Simulation summary

When the Ti3Co2NiSi3(110) surface (Amm2, #38) (6.9 Å thick film) is calculated with PBE, the DOS within ~0.2 eV of E_F is 0.844 states/eV per atom.
When Lu2Pd2Pb (P4/mbm) is calculated with LAK, the DOS within ~0.4 eV of E_F is 0.460 states/eV per atom.
When substitutional Pb on the Hf site (next to 3 C and 3 N) in CrHf2CN2 (P3m1, #156) (25% Pb substitution) is calculated with rSCAN, the DOS within ~0.4 eV of E_F is 0.131 states/eV per atom, the spin polarisation of the electronic states near the Fermi level is 0.72 %, the total spin moment m_s of the cell is 4.937 μ_B and the maximum site-projected spin moment is 2.582 μ_B.
When the h-TiAl2(100) surface (5.9 Å thick film) is calculated with r2SCAN, the work function is 4.22 eV.